formula; space group; system; method; work function [eV]
Hf2TiN (010); #71; 6.1 Å film; hybrid DFT (HSE06); 3.3